Simulation summary

C substituting for As (C$_\text{As}$) in K$_{3}$Ag$_{3}$As$_{2}$ in R-3m, #166 was studied in r²SCAN+rVV10 with HSE06 band edges, where its donor level (+/0) above E$_{v}$ equals 0.31 eV, its donor level (+/0) below E$_{c}$ equals 1.33 eV, its acceptor level (0/-) above E$_{v}$ equals 1.04 eV and its acceptor level (0/-) below E$_{c}$ equals 0.59 eV.
Within r²SCAN+rVV10, the (210) facet of Pb$_{3}$SnTe$_{4}$ in Pm-3m, #221 (Pb$_{2}$Te$_{2}$ termination above PbSnTe$_{2}$, from the bulk band edges) is found to have an EA of 3.72 eV.
Within r²SCAN, the (001) facet of FeGe$_{2}$ in C2/m, #12 (Ge termination above Fe) is found to have a work function of 4.77 eV.
Within HSE, the (101) facet of AgBSe$_{2}$ in I-42d, #122 (Se termination above B, from the bulk band edges) is found to have an ionization energy of 5.95 eV.